Compound	Case	Functional	Remark	Result
gallium zinc oxide (amorphous, 2 Ga per 1 Zn)	O atom (bonded to 3 Ga and 1 Zn; to 2 Ga and 1 Zn without the defect; 2.65 Å from the defect) at an O vacancy holding one H (charge +1; as H on metal; the missing O was bonded to 2 Ga and 1 Zn; nearest metals Ga at 1.8 Å, Zn at 2.0 Å, Ga at 2.5 Å, Zn at 3.1 Å and Ga at 3.3 Å)	r2SCAN	not checked against measurements; a learned potential made the glass; without the cell's charged background, about 0.2 eV higher per unit of positive charge; with the core hole its sign may differ	initial-state ΔBE(O 1s) vs. the O mean in the defect-free film -0.14 eV; initial-state chemical shift of the O 1s XPS binding energy from the same atom's defect-free value 0.13 eV
SiCl3N(CH3)2 on Si-terminated Mo5Si3(110)	-	detailed balance with unit sticking on r²SCAN+rVV10//rev-vdW-DF2	the same calculation in rev-vdW-DF2 missed its lab check on binding energies	common logarithm of the desorption rate coefficient k_des in s⁻¹ at 200 °C 11.5; common logarithm of the desorption rate coefficient k_des in s⁻¹ at 300 °C 12.5; common logarithm of the desorption rate coefficient k_des in s⁻¹ at 400 °C 13.1
HCl on the bare (110) surface of rutile TiO2	coverage 0.87 per nm², reacted: split into Cl (on Ti) and H (on O), 1 Cl-H bond opened	rev-vdW-DF2//r²SCAN+rVV10	not checked against measurements; depends on the slab's thickness	adsorption energy with surface reaction, referenced to the gas-phase molecule (exothermic negative) -1.33 eV
otherwise bare NiSi(010) slab (Pnma, with b the smallest lattice parameter) carrying 3.5 H adatoms per nm²	1.13 nm² supercell	rev-vdW-DF2//r²SCAN+rVV10	the starting surface has a lower form	φ 5.00 eV; ΔΦ relative to the unmodified surface 0.13 eV